Calculated properties

With r2SCAN, we obtain for sodalite-type Sr4Al6O12Te a density of 3.33 g/cm³, an energy above competing phases of -14 meV/atom and a cohesive energy of 6.06 eV/atom.

With r2SCAN+rVV10, we obtain for monolayer WTeSe stacked on monolayer MoTe2 a binding energy of 17.4 meV/Å², a spacing of 3.70 Å and an interface dipole of 0.0569 eV.

Calculations on the GaSb/In0.9375Al0.0625As interface, pseudomorphic on InAs(110) with HSE06 + SOC yield an electron barrier from the first layer into the second of -0.898 eV, a hole barrier from the first layer into the second of 0.660 eV, a calculated first layer's gap of 0.619 eV and a calculated second layer's gap of 0.381 eV.

Calculations on the orthorhombic Ca3SiO (100)/trigonal Si3N4 (10-10) interface with r2SCAN+rVV10 yield a work of separation of 2.38 J/m², a shortest distance across of 2.28 Å and an interface dipole of -2.02 eV.